Computed values

r2SCAN gives Ta segregant at the Σ3 (111)[1-10] STGB in bcc W (energetically preferred site, 0.70 nm² of boundary area per solute atom) a shortest Ta-W distance from the solute of 2.89 Å, a Bader charge of the Ta solute of 1.00 e and a Voronoi volume of the Ta solute of 19.4 Å³.